Calculated properties

Within r2SCAN+rVV10, the reaction Si-C + H2S → Si-SH + H-C of one molecule with one Si-C bond in hydrogenated amorphous silicon carbide (SiC:H) with 42% H (modelled as Si40C44H60) (at one 1.9 Å bond picked for a low transition state, with the attacked Si bonded to 4 C, and the leaving C to 4 Si at angles of 84°, 104° and 136° to the bond) (remark: barely checked against measurements; the glass is a bond-switching model; probably about 0.2 eV too low, to judge by coupled cluster on molecules) is found to have a reaction barrier measured from the free molecule and the empty glass of 1.37 eV and an energy barrier relative to the most stable pre-reaction complex at the bond of 1.34 eV.

the product complex for the gas-phase silylation reaction HfI₄ + Si₂Cl₆ → Hf(SiCl₃)I₃ + SiCl₃I (singlet state) was studied in ωB97X-D3(BJ), where its d(Si–I) for the bond formed by the reaction equals 2.44 Å and its Si-I Mayer bond order (bond formed by the reaction) equals 1.07.

Within LAK ΔSCF on r2SCAN geometries, an O atom (neighbours Ga at 1.85 Å (which has 4 O), Ga at 1.92 Å (5 O), Ga at 1.95 Å (5 O)) in non-crystalline Ga₂O₃ (quenched sample no. 8, free of defects) (remark: not checked against measurements; a learned potential made the glass) is found to have a ΔEB(O 1s) with respect to the pristine-film O average of -0.18 eV.

Within DD-RSH-CAM, interstitial Ru in rhombohedral LaAlO3 (R-3c) is found to have a minimum Ru–O interatomic distance in charge state 0 of 2.08 Å.

Within r2SCAN+rVV10, a free-standing (101) film of 8 cation layers cut from polar orthorhombic (Pca21) Hf0.5Zr0.5O2 (polar axis c, Hf and Zr in alternate planes, with 1 NH3 taken up on each face per 37 Å² cell) (remark: not checked against measurements; includes the effect of the field from its faces' net charge; the bare film is only metastable; it may have no barrier to the lower form; only metastable) is found to have a ΔE_ads per NH₃ vs. the bare slab (exothermic if negative) of -1.753 eV.

An O atom (of a hydroxyl; neighbours Ga at 1.88 Å (which has 4 O), Zn at 1.99 Å (4 O); H at 0.989 Å; 0.99 Å from the defect) at interstitial H (charge +1; as a hydroxyl; nearest metals Ga at 2.4 Å, Zn at 2.4 Å, Zn at 2.4 Å, Zn at 2.7 Å and Zn at 2.9 Å) in amorphous Ga-Zn oxide (Ga:Zn = 1:2) was studied in LAK with a full core hole on r2SCAN geometries (remark: such values missed their lab check; a learned potential made the glass; includes a lasting rearrangement of the glass), where its shift in the O K-edge absorption threshold with respect to the same atom without the defect equals 1.89 eV and its shift of the intensity-weighted mean energy of the O K-edge absorption vs. the same atom with the defect absent equals 1.03 eV.

An O atom (bonded to O and Si of the surface) of reacted atomic O (turned into HO2 (with OH from the slab, on Si)) on α-quartz SiO₂(101̄0) (vicinal silanol density 7.6 nm⁻²) (surface coverage 0.76 nm⁻²) was studied in PBEsol ΔSCF on r2SCAN+rVV10 geometries (remark: not checked against measurements; other products may be lower; less sure, as electrons probably drifted into a level that the hole pulls down), where its O 1s binding energy shift relative to O bonded to 2 H in gas-phase H₂O equals -0.49 eV.

The etch step (*Si)3Si(CH3) + HCl(g) → (*Si)3SiCl + CH4(g) (HCl replacing CH3) on CH₃-passivated Si(111) with one CH₃ per outermost Si atom (lateral cell size: 1.15 nm²) was studied in transition-state theory on HSE06-D3(BJ)//r2SCAN+rVV10 with a CCSD(T) cluster correction (remark: r2SCAN+rVV10 missed its lab check on barriers; a lower path may exist), where its log₁₀[r(1 Torr, 25 °C)/s⁻¹] for reaction from the gas phase (r per free site) equals -35.4, its log₁₀[r(1 Torr, 250 °C)/s⁻¹] for reaction from the gas phase (r per free site) equals -18.6, its log₁₀[r(1 Torr, 600 °C)/s⁻¹] for reaction from the gas phase (r per free site) equals -9.6 and its log₁₀ of the surface reaction rate constant k (s⁻¹) from the adsorbed state at 25 °C equals -28.5.

Ge on Al's site next to Zr on Al's site in α-Al2O3 (R-3c) (charge -2, atom: Al with 3 O at 1.79 Å, 2.5 Å from the defect) was studied in r2SCAN ΔSCF (remark: such values missed their lab check, which had only other elements), where its Al 2p core-level shift (CLS) referenced to the ideal bulk crystal equals -1.26 eV, its initial-state contribution to the Al 2p core-level shift relative to the perfect crystal equals -0.77 eV and its final-state contribution to the Al 2p core-level shift relative to the perfect crystal equals -0.49 eV.

CH₃CH₂I* → C₂H₅* + I* on acac-precovered Ru(0001) (2.5 acac/nm²) (1.59 nm² cell, acac: acetylacetonate) was studied in rev-vdW-DF2 (remark: this method missed its lab check on clean surfaces' barriers), where its ETS − EIS, with the adsorbed reactant as initial state equals 0.41 eV and its ETS − E(separately adsorbed products) equals 1.17 eV.

Within rev-vdW-DF2, an ordered monolayer of the carboxylic acid C7HF5O2 (R-COOH → RCOO* + H*, R = pentafluorophenyl, H* on a surface anion) on (001) face of bare monoclinic HfO₂ (remark: not checked against measurements; the surface may rebuild to a lower form; a small difference, which magnifies errors; at one density or more, includes a rearrangement of the surface; at one density or more, the reference surface relaxed to a lower form) is found to have a differential reaction energy per molecule from 1.90 to 2.53 molecules/nm² (negative = favorable) of -3.2 eV.

SiH₂I₂(ads) → SiH₂I(ads) + I(ads) on Mo₃Si(110) (Si termination, Br precoverage 7.4 nm⁻²) (periodic surface cell of 1.35 square nanometres) was studied in RPBE//rev-vdW-DF2 (remark: not checked against measurements; the layer rearranges into a higher form than its reference, and a lower one may exist), where its ΔrE for separately adsorbed species equals 2.24 eV.